Computed values

the reaction CH2CCH* + O* → CHCCH* + OH* on Rh(100) by r²SCAN+rVV10//rev-vdW-DF2 (remark: not checked against measurements) → ΔEr (each adsorbed species calculated separately) 0.16 eV
amorphous In-Ga-Zn oxide (In:Ga:Zn = 3:1:1), O atom (bonded to 4 In; 2.93 Å from the defect) at interstitial H (charge -1; as H on metal; nearest metals Zn at 1.9 Å, In at 1.9 Å, In at 2.1 Å, In at 3.1 Å and In at 3.2 Å) by HSE06 on r²SCAN geometries (remark: such values missed their lab check; a learned potential made the glass; usually not the lowest form at this charge; includes a lasting rearrangement of the glass) → ¹⁷O C_Q 2.53 MHz
InN:O (P63mc, [O] = 2.0×10²¹ cm⁻³, 6.25% of N sites), neutral dopants in a periodic supercell, undoped r2SCAN lattice parameters, without SOC by TASK on r²SCAN geometries (remark: not checked against measurements) → rms electron–impurity matrix element times supercell volume at momentum transfer 0.55 Å⁻¹, 1.44 eV from the band edge 39 eV Å³
hafnium zirconium oxide (HfZrO4) (space group Pc), Si substitutional on Hf paired with a vacant O site (Si_Hf–Va_O), O position, neighbour shell 2 Hf + 1 Zr averaging 2.11 Å, spin moment 1 μB at q = +1, 0 μB at q = 0, metastable at q = +1 by HSE06 (remark: it has rearranged away from the named sites; one charge is never the lowest (negative U)) → (0/+1) charge transition level above the VBM 2.72 eV, (0/+1) charge transition level below the CBM 2.89 eV
beta-N4Si3, Hf substitutional on Si paired with a Mg substitutional on Si (Hf_Si–Mg_Si), spin magnetic moments of 1 and 0 μB in charge states -1 and -2, respectively by DD-r²SCAN (remark: such values missed their lab check) → photoluminescence linewidth at 0 K for recombination of a conduction-band electron with the defect in charge state -1 0.60 eV, PL band width W(0 K) for hole capture by the -2 state 0.56 eV
cubic AsB, Si substitutional on As paired with an interstitial H atom (Si_As–H_i), charge 0, Cs symmetry, atom: the defect's H, with 1 B and 1 Si as neighbours by r2SCAN → Einstein frequency along the stiffest axis (all other atoms fixed) 2556 cm^-1, Einstein wavenumber along the intermediate principal axis (all other atoms fixed) 900 cm^-1, single-atom vibrational frequency in the softest direction with all other atoms frozen 425 cm^-1
acetic acid adsorbed on GaN(10-10), with one F on each top Ga and one H on each top N, associative (non-dissociative) adsorption at 1.01 nm⁻² by r²SCAN+rVV10 (remark: not checked against measurements) → Ead (negative values indicate attraction to the surface) -1.02 eV
a Si dangling bond (backed by three Si) with added H near the interface of HfSiO4 on Si(001), 0.6 Å into the Si from interface 2, the lower (001) face of Si against HfSiO4 by HSE06 (remark: one site in one model; a lower structure may be missing; this method missed its lab check) → ΔE_pass (molecular H2 reference, EF at Si midgap, negative if exothermic) -1.19 eV
amorphous In-Ga-O with In:Ga = 1:5, In atom (bonded to 6 O; to 5 O without the defect; 3.74 Å from the defect) at an O vacancy holding one H (charge +1; as H on metal; the missing O was bonded to 3 Ga; nearest metals Ga at 1.5 Å, Ga at 1.9 Å, Ga at 3.4 Å, Ga at 3.6 Å and Ga at 3.6 Å) by HSE06 on r²SCAN geometries (remark: such values missed their lab check, which had only other elements; a learned potential made the glass; includes a lasting rearrangement of the glass) → quadrupole coupling constant C_Q of ¹¹⁵In 211 MHz
clean (110)-oriented AlAs surface, reaction As4(g) → As4* (adsorption of a growth species), in-plane supercell area of 1.36 nm² by r²SCAN+rVV10 → shortest bond from the adsorbed As to the surface's As 2.90 Å, shortest bond from the adsorbed As to the surface's Al 2.73 Å
reaction of WF4I2 with HI to form WF3I3 and HF in the gas phase by ωB97X-D3(BJ) → entropy of activation at 298 K and 1 bar (singlet pathway, from separated reactants) -140.4 J/(mol K), change in zero-point energy on going from the free reactants to the singlet transition state 1.2 kJ/mol
monoclinic HfO2 (space group P2_1/c), F substitutional on O paired with a La substitutional on Hf (F_O–La_Hf), ground-state configuration in each charge state by HSE06 (remark: the supercell may bias an open shell's anisotropy; its two charges lie on unlike sites or axes; not checked against measurements) → ε(+1/0) − E_VBM at ΔV/V = -1.5% (hydrostatic) 0.552 eV, ε(+1/0) − E_VBM at ΔV/V = +1.5% (hydrostatic) 0.528 eV, defect level E(+1/0) − Ev, (001) biaxial strain of -2% 0.692 eV, defect level E(+1/0) − Ev, (001) biaxial strain of +2% 0.391 eV, (+1/0) charge transition level above the VBM at -1% strain under uniaxial stress along [100] 0.608 eV, (+1/0) charge transition level above the VBM at +1% strain under uniaxial stress along [100] 0.450 eV
gaseous SeCl(NHtBu), name: (tert-butylamido)chloroselenium by G0W0@ωB97X-D3(BJ)//ωB97X-D3(BJ) → electron binding energy of occupied level 1, numbered downward from the highest with degenerate levels taken together 8.8 eV, electron binding energy of occupied level 2, numbered downward from the highest with degenerate levels taken together 9.8 eV, electron binding energy of occupied level 3, numbered downward from the highest with degenerate levels taken together 11.1 eV, electron binding energy of occupied level 4, numbered downward from the highest with degenerate levels taken together 11.8 eV, electron binding energy of occupied level 5, numbered downward from the highest with degenerate levels taken together 12.3 eV, electron binding energy of occupied level 6, numbered downward from the highest with degenerate levels taken together 13.0 eV
Ru(Me-amd)2(CO)2 adsorbed on Ru(10-15) precovered with 5.9 CH3 per nm², 1.69 nm² cell, Me-amd: N,N'-dimethylacetamidinate by rev-vdW-DF2 (remark: this method missed its lab check on clean surfaces; the layer rearranges into a higher form than its reference, and a lower one may exist; the search may have missed a lower arrangement of the layer) → adsorption energy, with more negative values meaning stronger binding -2.02 eV
gaseous Nb(O)H(OiPr), name: hydrido(isopropoxo)oxoniobium by ωB97M-V//ωB97X-D3(BJ) (remark: not checked against measurements; a ground state's spin is unsure) → adiabatic ionization energy (rearranged cation) 7.27 eV
siloxane-bridged α-quartz SiO2(0001), bare, Cl atom (in Cl3Hf; bonded to Hf; Cl-Hf 2.30 Å; one of 2 alike) of the adsorbed product of the step HfCl4 → HfCl3* + Cl*, adsorbed at an areal density of 0.70/nm² by r²SCAN+rVV10 (remark: the product may have lower forms) → height h above the top non-H atom of the adsorbate-free slab 3.0 Å
Cl-for-O substitution in amorphous Ga-Zn oxide with 5 Ga to every 1 Zn, O site, originally CN = 4 with r(Ga–O) = 1.90, 1.92 Å and r(Zn–O) = 2.01, 2.12 Å by r2SCAN (remark: a learned potential made the glass; not checked against measurements; one site in one model) → Fermi level, counted upwards from the conduction band minimum, at which the ion takes two electrons and parts into a neutral O vacancy and a distant ion (charge +1) 0.02 eV
bare a-Al2O3 surface, surface Al atom (bonded to 4 O, and to O of the adsorbate; 1.1 Å below the adsorbate-free surface's top heavy atom) beside intact adsorbed acetic acid, adsorbed at an areal density of 0.90/nm² by HSE06 ΔSCF on r²SCAN+rVV10 geometries (remark: one small patch, and a learned potential made the glass; at best metastable, as a reacted form is lower) → XPS chemical shift of Al 2p3/2 from the substrate component 0.38 eV
cation-codoped polar orthorhombic HfO2 containing Ca (3.12% of cation sites) and Nb (6.25% of cation sites), σ = 0, Hf29Nb2CaO64 SQS (one configuration), homogeneous P reversal through Pbcm, O anions traversing the metal planes by HSE06 on r²SCAN+rVV10 geometries (remark: not checked against measurements) → polarisation switching barrier 187.6 meV per formula unit
iridium silicide (IrSi) (space group Pnma), migration of the Br interstitial, resting state: Br_Si + kicked-out Si by r2SCAN (remark: not checked against measurements; the lowest interstitial has a host atom off its site, which may take a high barrier to reach; the small cell strains the interstitial, raising its energy; the small cell strains the saddle, raising its energy) → activation energy for migration in the (001) plane neglecting zero-point energy 1.55 eV, Em in the (001) plane (incl. ZPE) 1.55 eV
amorphous mixed oxide of indium, gallium and zinc in the atomic proportions 4:1:1, O atom (bonded to 4 In; 3.97 Å from the defect) at interstitial H (charge +1; as a hydroxyl; nearest metals Ga at 2.6 Å, In at 2.6 Å, In at 2.8 Å, In at 3.0 Å and In at 3.3 Å) by r2SCAN (remark: such values missed their lab check; a learned potential made the glass; the structure isn't a minimum in HSE06; includes a lasting rearrangement of the glass) → ¹⁷O C_Q 2.28 MHz, asymmetry parameter of the nuclear quadrupole interaction 0.69
single Ge-for-Ni substitution 1.6 Å under the mixed Ni–Si termination of NiSi(010), cell edges b₀ < a₀ < c₀, Ge sits off the site in the optimized structure by BEEF-vdW on rescaled rev-vdW-DF2 geometries (remark: the same calculation in rev-vdW-DF2 missed its lab check on pure metals; metastable, as a structure with a displaced host atom lies lower) → substitution energy of Ge for Ni relative to solid Ge and ferromagnetic bulk Ni 2.27 eV, seg. energy (ref. like site at depth 5.0 Å, negative favors this site) -0.82 eV
C (space group Fd-3m), Sn on C's site next to interstitial C, charge -1, Cs symmetry, further mode above the host's phonon bands: the 2nd highest of 3 calculated, largest on a C with 4 C as neighbours by r2SCAN (remark: the defect has a further local mode, which wasn't calculated) → harm. freq. 1402 cm^-1
(2×1)-reconstructed Ge(100) surface with each dimer capped by one OH and one H and all OH on the same side of the row, band of the rock of CH3 bonded to Si (mixed with the antisymmetric Si-C stretch of CH3 bonded to Si; the 3rd highest in wavenumber of 3 such; 2 modes per cell) at the reacting site after the step O-H* + SiMe3(NMe2) → O-SiMe3* + HNMe2, in-plane cell area of 1.3 nm² by PBEsol (remark: not checked against measurements; the product may have lower forms) → per-cell infrared absorption intensity for light polarized normal to the surface 6.5 km/mol
CSi (space group P6_3mc), S_C at the C core of the vacancy-type Frank partial dislocation, 4H polytype, b = 1/4[0001], u = ⟨11-20⟩, stacking-fault plane (0001), lowest-energy core model found, linear defect density 1 per 12.3 Å by r2SCAN → d_min(S–X) in bulk, X = any neighboring atom, charge state +2 2.18 Å, Löwdin atomic charge on S in the bulk (q = +2) 0.00 e
hydroxylated anatase TiO2(001), with 4.7 terminal OH per nm², surface O atom (bonded to Ti, and to Si of the adsorbate; accepting an H bond from O; 0.1 Å above the adsorbate-free surface's top heavy atom) beside the adsorbed product of the step O-H* + Si2Cl6 → O-Si(SiCl3)Cl2* + HCl (SiCl3 = trichlorosilyl), coverage 0.78 per nm² by r²SCAN ΔSCF on r²SCAN+rVV10 geometries (remark: its lab check passed, but had no case like this; the real surface's full reconstruction is left out; the product may have lower forms) → O 1s BE (vs. E_vac of the adsorbate-free surface, one-point calibration to experiment) 536.72 eV, XPS chemical shift of O 1s from the substrate component 1.07 eV, O 1s BE shift from the substrate line (initial-state part only) 0.17 eV, final-state contribution to the O 1s core-level shift relative to the substrate peak 0.90 eV
Ga vacancy near the interface of a HfO2 layer on a GaAs(110) substrate, d = 7.1 Å from interface 2 into GaAs, bottom (110) face of GaAs facing HfO2, 4-fold As coordination by HSE06 (remark: one site in one model; the defect moves or rebonds away from this site; this method missed its lab check) → U_eff (q = +2) -0.59 eV, U_eff (q = +1) 1.09 eV, U_eff (q = 0) -0.76 eV, U_eff (q = -1) 0.27 eV
interstitial Si near the interface of SiO2 on Si3N4, 2.3 Å into the amorphous Si3N4 from interface 1, bonded to 2 N at charge +2, bonded to 1 N + 3 Si at charge -2 by HSE06 (remark: one site in one model) → net spin magnetic moment in charge state 0 0.00 μ_B, shortest interatomic distance from the Si atom to a bonded neighbour, N, charge state 0 1.794 Å, intrinsic atomic orbital (IAO) partial charge of Si in charge state 0 0.47 e
the reaction Al(iPr-amd)(CH3)* → Al(iPr-amd)* + CH3* on Co(0001), iPr-amd: N,N'-diisopropylacetamidinate by rev-vdW-DF2 (remark: this method puts whole depositions too far uphill) → ΔEr (each adsorbed species calculated separately) -0.38 eV
titanium aluminum nitride (Ti2AlN) (space group P6_3/mmc), Fe substitutional on Al (Fe_Al) by r2SCAN → q_Bader(Fe) -1.05 e, magnetic moment on the Fe atom 2.83 μ_B, trace of the relaxation volume tensor -1.3 Å³, minimum Fe-Ti distance 2.81 Å, minimum Fe-Al distance 2.91 Å
reaction 4 Al(CH3CH(CH2)CH3)3(g) + 9/2 [Cu(Me-amd)]2(g) → Cu9Al4(s) + 9 HMe-amd(g) + 12 CH3C(CH2)CH3(g) + 3/2 H2(g), HMe-amd: N,N'-dimethylacetamidine, Me-amd: N,N'-dimethylacetamidinate by RPBE//rev-vdW-DF2 (remark: this method missed its lab check, putting depositions too far uphill) → ΔEel for the reaction -3.44 eV, free energy change of the reaction at 200 °C, 1 bar of each gas -15.60 eV, free energy change of the reaction at 300 °C, 1 bar of each gas -17.94 eV, free energy change of the reaction at 400 °C, 1 bar of each gas -20.27 eV
iridium oxide (IrO2) (space group P4_2/mnm), Hf in solid solution, rich limits from the elemental reference phases or the onset of spontaneous vacancy formation, neglecting secondary compound phases by RPBE on r²SCAN geometries (remark: the same calculation in r2SCAN missed its lab check; this route is in doubt) → Q (V_Ir mechanism, equilibrium, Ir-rich, from the most stable site) 6.26 eV, equilibrium activation energy for diffusion by the Ir vacancy mechanism, relative to its most stable site (O-rich limit) 4.44 eV